PBEsol run on Hf1 Pd1 S6 Zr1 (P1, #1) finished: average distance from Hf to its 7 nearest neighbors = 2.590 Å